Calculated properties

Formula, Symmetry, Functional, Remark, Result
LiBTe2, No. 122, G0W0 from r2SCAN (with r2SCAN's spin-orbit coupling added), -, calculated least direct gap by G0W0 with spin-orbit coupling 2.15 eV; calculated excess of the least direct gap over the band gap by G0W0 with spin-orbit coupling 0.00 eV
PaMn2, No. 139, "r2SCAN, for the best-conducting or the mean polarisation", above a zero of ε1 at 0.39 eV that is too damped to count, energy of the lowest plasmon for the best-conducting or the mean polarisation 14.42 eV
ZnAl2, No. 63, DFT (r2SCAN), -, width of the hyperbolic range of photon energy 0.00 eV; chroma C* 0.0; lightness L* 97; redness a* 0.00; yellowness b* 0.0; least plasma energy over polarisations 8.63 eV
VO, No. 221, DFT (r2SCAN), -, largest atomic moment 0.63 μB; magnetisation 0.05 T; size of the spin polarisation at Fermi level 15 %; lead of parallel spins over the best other order -8 meV per magnetic atom